{"compound": "baddeleyite (zirconium dioxide)", "system": "pair made of an O-site vacancy and a Ti substitutional on Zr, spin-1 defect with charge 0, at the oxygen site surrounded by 3 zirconium atoms at an average of 2.09 Å, symmetry close to C1", "method": "DD-PBE0 on HSE06 geometries", "total spin-up minus spin-down population of the O atoms [electrons]": 0.35, "total spin-up minus spin-down population of the Ti atoms [electrons]": 1.24, "total spin-up minus spin-down population of the Zr atoms [electrons]": 0.40}
{"compound": "cubic yttria", "system": "pair made of a Zr substitutional on Y and a Si substitutional on Y, S = 1/2 center of charge +1 and roughly C1 symmetry, on one Y site coordinated by 6 O at 2.28 Å on average and another by 6 O at 2.28 Å on average", "method": "PBEsol on HSE06 geometries", "remark": "this charge is never the stable one", "total spin-up minus spin-down population of the O atoms [electrons]": 0.36, "total spin-up minus spin-down population of the Si atoms [electrons]": 0.01, "total spin-up minus spin-down population of the Y atoms [electrons]": 0.24, "total spin-up minus spin-down population of the Zr atoms [electrons]": 0.39}
{"compound": "quartz (silica)", "space_group": "P3₂21, #154", "system": "Os substitutional on Si, net charge +2, spin quantum number 1, approx. C2 local symmetry", "method": "r2SCAN on HSE06 geometries", "remark": "the ground state is unsure", "total spin-up minus spin-down population of the O atoms [electrons]": 0.91, "total spin-up minus spin-down population of the Os atoms [electrons]": 1.07, "total spin-up minus spin-down population of the Si atoms [electrons]": 0.03}